With rev-vdW-DF2, we obtain for a free-standing 2D crystal of NbS$_{2}$ (double layer, interlayer rotation 180°, S at the Nb top site) a WF of 6.29 eV.